Fe$_{5}$Pt$_{2}$ [C2/m, No. 12] by GGA-PBEsol → average nearest-neighbor distance at the 12-coordinate Pt site 2.644 Å
Fe7Pt4Ni3 [Pm] by GGA-PBEsol → average nearest-neighbor distance at the 12-coordinate Pt site 2.620 Å
PtAl3 [C2/m] by GGA-PBE → average nearest-neighbor distance at the 12-coordinate Pt site 2.807 Å
Fe3CoPt8 [P2/m] by LDA (remark: not the ground state) → average nearest-neighbor distance at the 12-coordinate Pt site 2.691 Å